dielectric-dependent range-separated hybrid r²SCAN predicts that Bi substitutional at the Cl site of freestanding single-layer BiOCl (remark: such values missed their lab check) has an acceptor level (−/0) above Ev of 3.14 eV, an acceptor level (−/0) below Ec of 1.79 eV, a (0/-1) transition level referenced to vacuum of -5.66 eV, a double acceptor level (2−/−) above Ev of 3.48 eV, a double acceptor level (2−/−) below Ec of 1.46 eV and a (-1/-2) transition level referenced to vacuum of -5.33 eV.